First-principles data

PET-MAD-S 1.6 (machine-learned potential) gives Mo4Ta3 (space group I4/mmm) an E_f of -0.19 eV/atom.
r²SCAN+SOC gives La10Ge3As3 (space group P31m) a D(E) averaged from about 0.4 eV below to about 0.4 eV above E_F of 0.915 states/eV per atom.
TASK predicts that a nanosheet of SnSSe (space group P2/m) (1 layer) has an E_vac − E_VBM of 6.60 eV.
PET-OMat-S (machine-learned potential) predicts that In2AlGa5Sb2As6 (space group Fmm2) has a VRH shear modulus G of 30.38 GPa, a Hill-averaged Young's modulus of 76.33 GPa, a highest Γ-point phonon frequency of the simulation cell of 321.3 cm^-1, a mixing enthalpy with respect to Pmm2 InAl3SbAs3 and Pmm2 InGa3SbAs3 of 3.853 meV/atom, a Poisson's ratio (Voigt–Reuss–Hill average) of 0.256 and a Vickers hardness (empirical model) of 4.587 GPa.
HSE06 gives In substituting for Cr in β-Cr2N (space group P-31m) (1 in 18) (remark: doubtful: it includes the strain energy of another functional's geometry) an energy of substitution of 1.69 eV.
PBEsol+D3(BJ) predicts that the Ga3La(100) surface (space group C2/m) (10.9 Å film) has an electron work function of 3.78 eV.
LDA gives ReHf14Te10 (space group I4/m) a D(E) averaged from about 0.4 eV below to about 0.4 eV above E_F of 0.472 states/eV per atom.
r2SCAN predicts that Ge2C (space group I-4m2) has a lattice parameter along the a axis of 3.481 Å and a c of 14.94 Å.
PBEsol predicts that a neutral tellurium-on-indium antisite in InCuTe2 (space group R3m) (28-atom cell) has a D(E) averaged from about 0.4 eV below to about 0.4 eV above E_F of 0.267 states/eV per atom.
HSE12s gives the (100) surface of BaCaSb (space group P4/nmm) (12.3 Å film) an electron work function of 2.67 eV.
HSE12 gives the (10-10) surface of NiAs-type AlP (space group P63/mmc) (12.4 Å film) a D(E) averaged from about 0.2 eV below to about 0.2 eV above E_F of 0.061 states/eV per atom.
PBEsol predicts that the (001) surface of TlNiO3 (space group Pnma) (10.4 Å film) (remark: doubtful) has a specific surface energy of 1.01 J m⁻².
HSE06+D3 gives a nanosheet of BiSeI (space group P2_1/m) (1 layer) an average electron effective mass of 0.24 m_0.
PBEsol predicts that the MoTiSi4(001) surface (space group C2/m) (14.1 Å film) has an electron work function of 4.32 eV.
r2SCAN gives a neutral tungsten-on-gallium antisite in GaW2Si3 (space group P4mm) (24-atom cell) a D(E) averaged from about 0.4 eV below to about 0.4 eV above E_F of 0.203 states/eV per atom.
HISS gives the InScN2(010) surface (space group Pmc2_1) (12.2 Å film) an E_vac − E_VBM of 6.05 eV.
MACE-MPA-0 (machine-learned potential) gives Ni2ZnLi3Na3O6 (space group P31m) a B_0 of 68 GPa.
SOGGA gives Zn substituting for Hg in β-HgS (space group F-43m) (12.5% Zn) a theoretical energy separation between the highest filled and lowest empty states of 0.000 eV.
MACE-MPA-0+D3(BJ) (machine-learned potential) gives a sheet of Mg2SeI2 (space group R-3m) (1 layer) an E_f of -1.31 eV/atom.
r²SCAN+rVV10 predicts that tin-site indium in SnGa2I6 (space group R3) (1 in 4) has a net magnetic moment of the simulation cell (spin only) of 1 μB and a largest local spin magnetic moment μ_spin of 0.332 μB.
HSEsol+SOC predicts that a nanosheet of SnAs (space group R3m) (3 layers) (remark: doubtful) has an electron affinity (EA) of 4.39 eV.
LDA gives magnesium-site zinc in InMgCa (space group I4/mmm) (1 in 10) a D(E) averaged from about 0.4 eV below to about 0.4 eV above E_F of 0.619 states/eV per atom.
r2SCAN gives LaScNi4 (space group F-43m) a lattice parameter along the a axis of 7.090 Å.
vdW-DF-C09 predicts that a nanosheet of PtS2 has a theoretical largest gap near E_F of 1.833 eV and a theoretical energy separation between the highest filled and lowest empty states of 1.833 eV.
SG4 predicts that Bi5PbSnBa4 (space group Pm) (remark: doubtful: it includes the strain energy of another functional's geometry) has an E_f of -0.67 eV/atom.
r2SCAN gives silver-site mercury in AgIBr2 (space group C2/m) (1 in 8) (remark: doubtful) an energy of substitution of 0.42 eV.
r2SCAN predicts that TaPtGe (space group P21/m) has a lattice parameter along the a axis of 4.259 Å, a b lattice parameter of 3.518 Å, a c of 6.593 Å, a density of 15.35 g/cm^3, an average nearest-neighbor distance ⟨d_NN⟩ of 2.566 Å and an average distance from Ge to its 11 nearest neighbors of 2.824 Å.
HSE06 predicts that the (010) surface of In2GaP2As (space group Cm) (4.1 Å film) has a theoretical electronic band gap of 2.41 eV.
HSEsol+SOC gives the (010) surface of AgBi2S3F (space group P21/m) (9.8 Å film) a theoretical electronic band gap of 1.51 eV.
BEEF-vdW gives Sr2PtZn3Ga4 (space group C222) a D(E) averaged from about 0.4 eV below to about 0.4 eV above E_F of 0.431 states/eV per atom.
PBEsol gives a (110) film of SrTcO3 (about 10 Å thick (on the ordered crystal's own axes), with S for the outermost O) an average nearest-neighbor distance ⟨d_NN⟩ of 2.014 Å, a thickness t measured between outermost atomic centres of 10.04 Å and a nearest-neighbour separation between a substitutional atom and the host film of 2.198 Å.
HSE06 predicts that the AlAg2Y(110) surface (space group Fm-3m) (7.1 Å film) has a theoretical electronic band gap of 0.00 eV.